First-principles data

| Crystal | System | Functional | Remark | Result |
|---|---|---|---|---|
| non-crystalline SiO2 with 4.1 surface OH groups per square nanometer | reaction [C2H3O2]* + HfCp2Me2 → Me* + [C2H3O2]Hf(C5H5)2Me (HfCp2Me2 = bis(cyclopentadienyl)dimethylhafnium) at a full inhibitor layer of acetic acid (bound by AcOH + OH* → C2H3O2* + H2O; 3.4 per nm²), less one molecule per cell,, 1.45 nm² surface unit cell | HSE06-D3(BJ)//r²SCAN+rVV10 | not checked against measurements; from a constrained structure, not a true saddle; one patch of a glass that a learned potential made; the slab has a lower form; the true top may be higher | transition-state energy (relative to the separated reactants) 0.98 eV; activation barrier (from the adsorbed state) 1.83 eV |
| GeO2 glass | reaction Ge-O + HF → Ge-F + H-O of one molecule with one Ge-O bond, lowest among the bonds of this kind examined | r²SCAN on r²SCAN+rVV10 geometries | barely checked against measurements; a learned potential made the glass; probably about 0.2 eV too low, to judge by coupled cluster on molecules; the attacked bond doesn't fully break | transition-state energy (relative to the free gas and the empty glass) -0.10 eV |
| amorphous SiN:H containing 20 at.% hydrogen (modeled as Si44N62H26) | reaction Si-N + HF → Si-F + H-N of one molecule with one Si-N bond, reaction at one typical 1.76 Å bond, where the attacked Si has 4 N ligands and the departing N binds 1 H and 2 Si at 103° and 121° to that bond | rev-vdW-DF2 on r²SCAN+rVV10 geometries | barely checked against measurements; the glass is a bond-switching model; probably about 0.2 eV too low, to judge by coupled cluster on molecules; the attacked bond doesn't fully break | transition-state energy (relative to the free gas and the empty glass) 0.76 eV; activation barrier (from the molecule's lowest state beside the bond) 0.78 eV |
| Cu (111), bare | reaction RuO4 → RuO3* + O* at a full inhibitor layer of ethanethiol (bound by EtSH → C2H5S* + ½ H2; 6.1 per nm²), less one molecule per cell,, 1.48 nm² surface unit cell | optB88-vdW//r²SCAN+rVV10 | not checked against measurements; from a constrained structure, not a true saddle | transition-state energy (relative to the separated reactants) -1.61 eV; activation barrier (from the adsorbed state) 0.87 eV; shift of the transition-state energy by the inhibitor (inhibited less uninhibited surface, each at its best site) 0.29 eV |
| Si27C18O45H54 supercell representing low-k OSG (SiCOH) with 2 terminal methyls per 3 Si | reaction Si-CH3 + HCl → Si-Cl + CH4 of one molecule with one Si-CH3 bond, on average for 3 bonds taken as representative | r²SCAN on r²SCAN+rVV10 geometries | barely checked against measurements; the glass is a bond-switching model; probably about 0.2 eV too low, to judge by coupled cluster on molecules | transition-state energy (relative to the free gas and the empty glass) 1.88 eV; activation barrier (from the molecule's lowest state beside the bond) 1.87 eV |
| amorphous MoO3 with 4.1 OH per nm² (a model of molybdenum's native oxide) | reaction Ru(tmm)(CO)3 → Ru(tmm)(CO)2* + CO (Ru(tmm)(CO)3 = tricarbonyl(trimethylenemethane)ruthenium) at a full inhibitor layer of acetic acid (bound by AcOH + OH* → C2H3O2* + H2O; 4.1 per nm²), less one molecule per cell,, 1.46 nm² cell | HSE06-D3(BJ)//r²SCAN+rVV10 | not checked against measurements; a structure isn't fully relaxed; from a constrained structure, not a true saddle; one patch of a glass that a learned potential made; the reference layer relaxed to a lower form | transition-state energy (relative to the separated reactants) 1.23 eV; activation barrier (from the adsorbed state) 1.81 eV; shift of the transition-state energy by the inhibitor (inhibited less uninhibited surface, each at its best site) -0.09 eV |
| amorphous carbon-doped silicon oxide (SiCOH) with a methyl/Si molar ratio of unity (represented by Si22C22O33H66) | reaction Si-O + HCl → Si-Cl + H-O of one molecule with one Si-O bond, attack at the Si of one SiO3C1 unit, 1.63 Å bond taken as typical, leaving O shared by 2 Si with a bridging angle of 145° | rev-vdW-DF2 on r²SCAN+rVV10 geometries | barely checked against measurements; the glass is a bond-switching model; probably about 0.2 eV too low, to judge by coupled cluster on molecules | transition-state energy (relative to the free gas and the empty glass) 1.21 eV; activation barrier (from the molecule's lowest state beside the bond) 1.71 eV |
| amorphous HfO2 with 6.7 OH per nm² | reaction O-H* + Ru(EtCp)2 → O-Ru(EtCp)* + EtCpH (Ru(EtCp)2 = bis(ethylcyclopentadienyl)ruthenium) at a full inhibitor layer of aniline (bound by aniline + OH* → C6H6N* + H2O; 4.2 per nm²), 1.19 nm² cell | r²SCAN+rVV10 | not checked against measurements; from a constrained structure, not a true saddle; one patch of a glass that a learned potential made | transition-state energy (relative to the separated reactants) 4.66 eV; activation barrier (from the adsorbed state) 5.44 eV; shift of the transition-state energy by the inhibitor (inhibited less uninhibited surface, each at its best site) 3.98 eV |
| bare TiN(100) slab | reaction [C2H3O2]* + MoF6 → F* + [C2H3O2]MoF5* at a full inhibitor layer of acetic acid (bound by AcOH → C2H3O2* + ½ H2; 5.6 per nm²), 1.78 nm² surface unit cell | r²SCAN+rVV10 | not checked against measurements; from a constrained structure, not a true saddle | transition-state energy (relative to the separated reactants) -1.25 eV |
| β-Si3N4(10-10) slab capped with 4.5 NH2/nm² and 4.5 NH/nm² | etch step (*N)3Si(NH2) + HF(g) + HF(g) → (*N)2SiF(NH2) + *NH + HF(g) (HF breaking the Si-N back bond, with a second HF as the proton's relay), 1.32 nm² supercell | rev-vdW-DF2//r²SCAN+rVV10 | r2SCAN+rVV10 missed its lab check on barriers; a higher saddle may lie on the way; a lower path may exist; the saddle covers only a later part of the step | transition-state energy (relative to the separated reactants) 0.05 eV |
| bare W(110) | reaction MoO2Cl2 → MoOCl2* + O* at a full inhibitor layer of 3-hexyne (bound by hexyne → C6H9* + ½ H2; 3.4 per nm²), 1.48 nm² cell | optB88-vdW//r²SCAN+rVV10 | not checked against measurements; from a constrained structure, not a true saddle; the top may be a constrained point on the way into the layer | transition-state energy (relative to the separated reactants) -0.14 eV; shift of the transition-state energy by the inhibitor (inhibited less uninhibited surface, each at its best site) 4.15 eV |
| Si(100)-(2×1), with one H on each dimer atom | reaction Si-H* + TiBr4 → Si-Br* + TiHBr3, 1.18 nm² cell | HSE06-D3(BJ)//r²SCAN+rVV10 with a ωB97M-V cluster correction | r2SCAN+rVV10 missed its lab check on barriers | transition-state energy (relative to the separated reactants) 0.40 eV |
| AlN glass | reaction Al-N + H2O → Al-OH + H-N of one molecule with one Al-N bond, one Al–N bond (2.04 Å, chosen for a low saddle-point energy), Al under attack 4-fold coordinated by N, leaving N 4-fold by Al at 87°, 114° and 116° to the bond | r²SCAN+rVV10 | barely checked against measurements; a learned potential made the glass; probably about 0.2 eV too low, to judge by coupled cluster on molecules; the search is unsure in glasses with a metal | transition-state energy (relative to the free gas and the empty glass) 0.18 eV; activation barrier (from the molecule's lowest state beside the bond) 0.14 eV |
| bare NiSi(010), in the setting Pnma, whose b is the shortest axis | reaction RuO4 → RuO3* + O*, 1.13 nm² cell | rev-vdW-DF2//r²SCAN+rVV10 | r2SCAN+rVV10 missed its lab check on barriers; a higher saddle may lie on the way; a structure isn't fully relaxed; other bonds change too; the slab has a lower form | transition-state energy (relative to the separated reactants) -6.78 eV; largest barrier from a minimum on the path itself 0.02 eV |
| Cu2O(100) with 5.6 bridging OH per 100 Å² (model for the native oxide on copper) | reaction [C4H10O3P]* + Ru(tmm)(CO)3 → [C4H10O3P]Ru(tmm)(CO)2* + CO (Ru(tmm)(CO)3 = tricarbonyl(trimethylenemethane)ruthenium) at a full inhibitor layer of butylphosphonic acid (bound by BuPO3H2 + OH* → PC4H10O3* + H2O; 5.6 per nm²), 1.43 nm² surface unit cell | optB88-vdW//r²SCAN+rVV10 | not checked against measurements; from a constrained structure, not a true saddle | transition-state energy (relative to the separated reactants) 6.44 eV; activation barrier (from the adsorbed state) 6.93 eV |
| Ru (0001), bare | reaction Ru(EtCp)2 → C14H17Ru* + H* (by C-H scission; Ru(EtCp)2 = bis(ethylcyclopentadienyl)ruthenium) at a full inhibitor layer of 1,2-ethanedithiol (bound by ethanedithiol → C2H5S2* + ½ H2; 3.2 per nm²), less one molecule per cell,, 1.57 nm² surface unit cell | r²SCAN+rVV10 | not checked against measurements | transition-state energy (relative to the separated reactants) -0.65 eV; activation barrier (from the adsorbed state) 0.59 eV; shift of the transition-state energy by the inhibitor (inhibited less uninhibited surface, each at its best site) 1.65 eV; reaction energy (from the separated reactants to the adsorbed products) -1.48 eV |